Zn-substituted rocksalt MgO (8 Zn_Mg per 16-f.u. cell), P1, one SQS, σij = 0 / r2SCAN+rVV10 (remark: not checked against measurements) / O contribution to the valence band maximum 0.67 / Zn contribution to the valence band maximum 0.33 / normalized projection of the CBM onto Zn atoms 0.48 / normalized projection of the CBM onto O atoms 0.42 / normalized projection of the CBM onto Mg atoms 0.10
perovskite KTaO3, (111) film at +2% biaxial strain, space group Cm / r2SCAN+rVV10 (remark: not checked against measurements) / O contribution to the valence band maximum 1 / normalized projection of the CBM onto Ta atoms 0.92 / normalized projection of the CBM onto O atoms 0.05